β-Si₃N₄(0001) with respective NH₂ and NH surface densities of 6.0 and 6.0 nm⁻², reaction N-SiH2I* + NH2 → N-SiHI* + NH3 (hydrogen abstraction by a radical; following N-H* + SiH2I2 → N-SiH2I* + HI; the grafted Si is bonded to one NH of the surface), 1.50 nm² cell by transition-state theory on HSE06-D3(BJ)//r2SCAN+rVV10 with a ωB97M-V cluster correction (remark: not checked against measurements) -> log10 of the reaction rate per free site (s⁻¹) from the gas phase at 1 Torr and 100 °C 3.0, log10 of the reaction rate per free site (s⁻¹) from the gas phase at 1 Torr and 200 °C 3.1, log10 of the reaction rate per free site (s⁻¹) from the gas phase at 1 Torr and 300 °C 3.1, log10 of the reaction rate per free site (s⁻¹) from the gas phase at 1 Torr and 400 °C 3.2, base-10 log of the elementary-step rate constant, in s⁻¹, from the adsorbed initial state at 100 °C 9.1, base-10 log of the elementary-step rate constant, in s⁻¹, from the adsorbed initial state at 200 °C 9.6
MgO in Fm-3m, S on O's site, net spin 1 μB at charge +1 and 0 μB at charge 0 by HSE06 hybrid DFT -> ε(+1/0) − E_v 0.60 eV, donor ionization energy (+1/0) 5.94 eV
S-substituted monoclinic ZrO₂(1̄11) (1.5 O/nm² replaced, initially bare surface), 1.33 nm² cell by r2SCAN+rVV10 -> pre-modification mean Bader charge of surface Zr that becomes bonded to 1 added S 2.65 e, average Bader charge on surface Zr atoms with 1 added S, after surface modification 2.59 e, mean Zr–O back-bond length before modification, for back bonds that stay intact, surface Zr bonded to 1 of the added S 2.123 Å, mean interatomic distance along intact Zr–O back bonds in the modified surface, for surface Zr binding 1 added S 2.109 Å
gaseous CH3C(CH3)NCCH, 10 Pa in 100 Pa of N2 by unimolecular rate theory on PBE0-D3(BJ) (remark: the same calculation in ωB97M-V missed its lab check on main-group rates; faster routes may be missing) -> lg(k_upper / s⁻¹) at 100 °C, one-step unimolecular decomposition, sum over channels -31.7, lg(k_upper / s⁻¹) at 200 °C, one-step unimolecular decomposition, sum over channels -21.5, lg(k_upper / s⁻¹) at 300 °C, one-step unimolecular decomposition, sum over channels -14.8, lg(k_upper / s⁻¹) at 400 °C, one-step unimolecular decomposition, sum over channels -10.0, T(k_tot,upper = 0.01 s⁻¹) for one-step unimolecular decomposition 670 °C
decomposition of surface-bound CH₂C(O)CH₂O to surface-bound CH₂C(O)CHO and hydrogen adatom on Cu(111) by rev-vdW-DF2 -> transition-state C–H bond length for the bond being broken 1.63 Å, imaginary frequency of the transition state (magnitude, rigid slab) 818 cm⁻¹, net adsorbate charge at the transition state from Bader analysis -1.02 e, zero-point energy correction to the forward activation energy -0.20 eV
CH₃CHCHCCH on Al/Ir-terminated IrAl(110) by r2SCAN+rVV10//rev-vdW-DF2 (remark: the same calculation in rev-vdW-DF2 missed its lab check) -> ΔE_ads (negative for stable adsorption) -3.25 eV, reaction energy of formation from gaseous CH₄ and gaseous H₂ 4.89 eV
gas-phase dissociative ionization e⁻ + SnMe2Br → SnMe2 + Br⁺ + 2 e⁻ by PBE0-D3(BJ)//ωB97X-D3(BJ) (remark: not checked against measurements) -> thermodynamic threshold (T = 0 K) 14.31 eV
amorphous SiO2 with 4.1 OH per nm², etch step (*O)SiF3 + CF4(g) → *OCF3 + SiF4(g) (CF4 breaking the last Si-O back bond; once the site has reacted with 2 HF), at the Si that starts bonded to F at 1.56, F at 1.57, F at 1.57 and O at 1.60 Å, whose 1.60 Å bond breaks, 1.45 nm² cell by transition-state theory on RPBE//r2SCAN+rVV10 (remark: r2SCAN+rVV10 missed its lab check on barriers; one patch of a glass that a learned potential made; one site of one small amorphous model; the surface is metastable, as it has a lower form) -> log10 of the reaction rate per free site in s⁻¹ from the gas phase at 1 Torr and 25 °C -52.5, log10 of the reaction rate per free site in s⁻¹ from the gas phase at 1 Torr and 250 °C -29.2, log10 of the reaction rate per free site in s⁻¹ from the gas phase at 1 Torr and 600 °C -16.6
rutile TiO₂, interstitial H atom, charge 0, spin 1/2, about C1 symmetry, nucleus: O with 3 Ti at 1.88 to 2.02 Å, 2.02 Å from the atom with the most spin by r2SCAN on HSE06 geometries (remark: in a test radical the isotropic part was over 25% off the all-electron value) -> a_iso(¹⁷O) 5.00 MHz, oxygen-17 anisotropic hyperfine constant b, defined by A∥ = a + 2b -2.53 MHz
a-Al₂O₃ (7.2 OH/nm²), reaction [C2H5O]* + Mo(NtBu)2(NMe2)2 → NMe2* + [C2H5O]Mo(NtBu)2(NMe2) (Mo(NtBu)2(NMe2)2 = bis(tert-butylimido)bis(dimethylamido)molybdenum) at a full inhibitor layer of ethanol (bound by EtOH + OH* → C2H5O* + H2O; 5.4 per nm²), less one molecule per cell,, 1.11 nm² cell by HSE06-D3(BJ)//r2SCAN+rVV10 (remark: not checked against measurements; one patch of a glass that a learned potential made; the slab has a lower form) -> reaction energy from the separated reactants to the separated products 0.40 eV
adlayer of Me-amd on Si-terminated NiSi2(111), 1.15 nm² cell, Me-amd: N,N'-dimethylacetamidinate by RPBE//rev-vdW-DF2 (remark: not checked against measurements) -> integral formation energy per adsorbate at 0.9 nm⁻² coverage, vs. CH₄(g), NH₃(g) and H₂(g) 4.90 eV, integral formation energy per adsorbate at 1.7 nm⁻² coverage, vs. CH₄(g), NH₃(g) and H₂(g) 5.12 eV, integral formation energy per adsorbate at 2.6 nm⁻² coverage, vs. CH₄(g), NH₃(g) and H₂(g) 5.43 eV, integral formation energy per adsorbate at 3.5 nm⁻² coverage, vs. CH₄(g), NH₃(g) and H₂(g) 5.89 eV, integral formation energy per adsorbate at 4.3 nm⁻² coverage, vs. CH₄(g), NH₃(g) and H₂(g) 6.53 eV
HBr on an initially clean (110) surface of In₀.₅Ga₀.₅As, coverage 0.69 per nm², intact by r2SCAN+rVV10 (remark: the alloy is an ordered stand-in; at best metastable, as a reacted form is lower in r2SCAN+rVV10) -> E_def,surf 0.01 eV, energy cost of distorting the adsorbate from its free geometry to its adsorbed geometry 0.00 eV, interaction energy between the distorted adsorbate and distorted surface -0.44 eV, dispersion component of the adsorption energy from the nonlocal correlation functional -0.15 eV, ΔZPE_ads 0.03 eV, maximum adsorbate vibrational wavenumber (harmonic approximation) 2543 cm⁻¹
zinc-blende SiGe in #216, complex formed by an interstitial O atom and an interstitial H atom, an ordered alloy, charge -1, Cs symmetry by PBEsol at r2SCAN's lattice -> d(H–Si) at the defect (64-atom host supercell, 1 k-point) 1.653 Å, d(O–Si) at the defect (64-atom host supercell, 1 k-point) 1.652 Å
Cl on the Si site at the coincidence interface between tetragonal WSi₂(110) and Ta-terminated TaN(0001) in the WC structure, substituting on the most compressed Si site, one solute atom per 0.71 nm², matched at 4:9 surface cells, rotated by 0.2°, TaN strained by 3.1% and 2.3% by r2SCAN meta-GGA (remark: not checked against measurements; an idealized interface, with no sites tried inside the TaN) -> segregation energy from substitutional solution in the WSi₂ bulk (negative when the solute is bound) 0.03 eV
the reaction H2* + F* → HF* + H* on Mo(110) precovered with 10.7 F per nm², 1.12 nm² cell by rev-vdW-DF2 (remark: the layer has a lower arrangement that the search missed) -> r‡(H–H), breaking bond 1.14 Å, H···F distance in the TS geometry (bond making) 1.10 Å, imaginary frequency of the transition state (magnitude, rigid slab) 311 cm⁻¹, net adsorbate charge at the transition state from Bader analysis -0.53 e, zero-point energy correction to the forward activation energy -0.06 eV
gas-phase electron-impact dissociative ionization MoClBr₃ + e⁻ → Br⁺ + MoClBr₂ + 2e⁻ by B2GP-PLYP-D3(BJ)//ωB97X-D3(BJ) (remark: not checked against measurements) -> thermodynamic threshold (T = 0 K) 14.70 eV
amorphous InGaZnO_x (In/Ga/Zn molar ratio 3/1/1), In atom (bonded to 6 O; to 7 O without the defect; 3.04 Å from the defect) at interstitial H (charge -1; as H on metal; nearest metals In at 2.0 Å, In at 2.0 Å, In at 2.8 Å, In at 2.9 Å and In at 3.0 Å) by HSE06 on r2SCAN geometries (remark: such values missed their lab check, which had only other elements; a learned potential made the glass; usually not the lowest form at this charge; includes a lasting rearrangement of the glass) -> ¹¹⁵In nuclear quadrupole coupling constant (C_Q) 152 MHz
reaction Al(N(CH3)2)(Cp)* → Al(Cp)* + N(CH3)2* on Al-terminated RuAl(100) by harmonic transition-state theory on optB88-vdW//rev-vdW-DF2 (remark: the same calculation in rev-vdW-DF2 missed its lab check on barriers) -> base-10 logarithm of the forward reaction rate constant in s⁻¹ at 200 °C 4.4, base-10 logarithm of the forward reaction rate constant in s⁻¹ at 300 °C 6.2, base-10 logarithm of the forward reaction rate constant in s⁻¹ at 400 °C 7.5, log10(k_rev/s⁻¹) at 300 °C, per site at unit coverages 12.4
wurtzite AlN with Sc on 33.3% of the cation sites, stress-free, one quasi-random Al32Sc16N48 cell by GGA-PBEsol (remark: the same calculation in r2SCAN+rVV10 missed its lab check) -> piezoelectric coupling coefficient k_t^2 24.0 %
reaction Ni(PF3)4(g) + 2 SiH3Cl(g) → NiSi(s) + 4 PF3(g) + SiCl2(g) + 3 H2(g) by ωB97M-V with measured sublimation enthalpies and rev-vdW-DF2's formation energy of the solid (remark: this method missed its lab check) -> Δ_rH(298 K) 1.22 eV
nitrogen incorporated in place of oxygen in an amorphous oxide of In, Ga and Zn in the atomic ratio 4:1:1, at an O site originally bonded to Ga at 2.07 Å, In at 2.18 Å, In at 2.19 Å, In at 2.20 Å, Fermi level at the conduction band minimum, against ½N2 and ½O2 by HSE06 hybrid DFT (remark: a learned potential made the glass; not checked against measurements, and a related check on crystals missed; a single hole may be bound too weakly; one site in one model) -> defect formation energy, q = 0 4.98 eV
amorphous GaZnO_x (Ga/Zn = 2/1), Ga atom (with a share of the trapped electrons; neighbours O at 1.85, 1.88 and 1.93 Å; nearest metal Ga at 2.64 Å; 1.61 Å from the defect) at an O vacancy (charge 0; the missing O was bonded to 3 Ga; nearest metals Ga at 1.4 Å, Ga at 1.6 Å, Ga at 2.3 Å, Zn at 3.2 Å and Ga at 3.3 Å) by HSE06 ΔSCF on r2SCAN geometries (remark: not checked against measurements; a learned potential made the glass) -> Ga 2p XPS binding energy shift vs. the mean over Ga atoms in the defect-free film -0.68 eV
Mo(110)/a-Al₂O₃/Mo(110) stack with 6.2 extra O atoms per nm², model's 2 O atoms bonded to two Mo and one Al in the amorphous Al2O3 in a stack by PBEsol on r2SCAN geometries (remark: atoms' shifts narrowly missed their lab check; one small model of the interface; the stack has a lower, rebuilt form; the shift's zero is unsure by a few tenths of an eV) -> avg. initial-state O 1s BE shift vs. the mean BE in a-Al₂O₃, 3–5.5 Å from the metal -0.02 eV, min. initial-state O 1s BE shift vs. the mean BE in a-Al₂O₃, 3–5.5 Å from the metal -0.14 eV, maximum initial-state contribution to the O 1s binding-energy shift, measured from the mean line 3 to 5.5 Å into the amorphous Al₂O₃ from the metal 0.10 eV
a-InGaZnO₄ cooled at a rate of 3 × 10¹² K/s, O atom (neighbours Ga at 1.83 Å (which has 4 O), Ga at 1.93 Å (5 O), Zn at 2.04 Å (4 O)), defect-free, quenched sample 4 by r2SCAN meta-GGA (remark: not checked against measurements; a learned potential made the glass) -> initial-state chemical shift of the O 1s binding energy from its mean in the defect-free film -0.32 eV
MgF₂ in #136, (001) surface, rutile-type structure, 18.2 Å slab, relaxed in the 1×1 cell, cut between atomic planes 1.52 Å apart, with Mg and F outermost on both sides, for the F atom 1.61 Å below the outermost atom by r2SCAN meta-GGA -> outward displacement from the ideal bulk position -0.06 Å, displacement parallel to the surface from the ideal bulk site 0.03 Å, partial charge from Bader analysis -0.86 e, closest F-Mg contact 1.897 Å
calcium-doped ZrO₂ in the polar Pca2_1 phase, Ca on 3.12% of cation sites with compensating V_O on 1.56% of O sites, clamped to the polar phase's (111) plane at +2% biaxial strain, in its own lowest orientation, one quasi-random Zr31CaO63 cell by HSE06 on r2SCAN+rVV10 geometries (remark: not checked against measurements) -> HOMO energy relative to the polar Pca2_1 film, anion-aligned 0.00 eV, ΔE_C relative to the polar Pca21 film (aligned at the anions) 0.00 eV
single K atom on S-deficient freestanding monolayer 1H-TaS₂, one S atom removed from the top surface by rev-vdW-DF2 (remark: not checked against measurements) -> penetration barrier from above, relative to the landing site 6.54 eV, E_a for penetration of the sheet from below, from the landing site 6.57 eV
fluorine-passivated wurtzite ZnO(101̄0) with 11.9 fluorine atoms per nm², reaction Zn* + F* + CH3OH(g) → Zn(OCH3)* + HF(g) at a top Zn atom (originally bonded to 4 F and 1 O), 1.34 nm² cell by RPBE//r2SCAN+rVV10 (remark: not checked against measurements; the surface is metastable, as it has a lower form) -> ΔE of ligand uptake 0.19 eV
layered hexagonal GaN doped with 20.8 cat% B, held flat, stress-free, one quasi-random Ga38B10N48 cell by DFT-LDA (remark: not checked against measurements) -> total energy relative to the wurtzite structure 429.8 meV per formula unit
bare (0001) face of ruthenium, reaction Hf(NMe2)4 → Hf(NMe2)3* + NMe2* (Hf(NMe2)4 = tetrakis(dimethylamido)hafnium) at a full inhibitor layer of 1,2,4-triazole (bound by triazole → C2H3N3*; 3.8 per nm²), 1.57 nm² cell, gas at 10 Pa by transition-state theory on r2SCAN+rVV10 (remark: not checked against measurements; an unconfirmed saddle; the inhibitors move aside, over an unknown barrier; the product can fall back, so it assumes a further step that takes 1 s; with estimated vibrations) -> log10(net TOF / s⁻¹) at 150 °C, without competing reactions -16.5, log10(net TOF / s⁻¹) at 250 °C, without competing reactions -17.2, log10(net TOF / s⁻¹) at 350 °C, without competing reactions -17.6
Sc₃P in #62, r2SCAN structure, axes c < a < b by GGA-PBEsol -> ρ₀λ product along a (constant mean free path approximation) 42.8 ×10⁻¹⁶ Ω m², ρ₀λ product along b (constant mean free path approximation) 46.6 ×10⁻¹⁶ Ω m², ρ₀λ product along c (constant mean free path approximation) 53.3 ×10⁻¹⁶ Ω m², product of bulk resistivity and electron mean free path ρ_0λ (constant λ, conductivity averaged over directions) 47.2 ×10⁻¹⁶ Ω m²
the gas-phase dissociative ionization e⁻ + SbH2(OMe) → SbH2⁺ + OCH3 + 2 e⁻ by B2GP-PLYP-D3(BJ)//ωB97X-D3(BJ) (remark: not checked against measurements) -> thermodynamic threshold (T = 0 K) 11.35 eV